orthorhombic ReBiO<sub>4</sub> in Cmcm, neutral O vacancy (V<sub>O</sub>) (site 1 of 3), supercell of 24 atoms / LDA / maximum atomic displacement in the host lattice: 0.315 Å